[r²SCAN, quasi-harmonic to first order] rhombohedral Th3P2N2 (space group R-3m): r2SCAN-calculated average linear thermal expansivity at T = 300 K = 6.5 10⁻⁶/K, mean αL (r²SCAN, 300–1000 K) = 7.1 10⁻⁶/K, Grüneisen γ (300 K, r²SCAN) = 1.33, (∂P/∂T)_V at 300 K (r2SCAN) = 2.23 MPa/K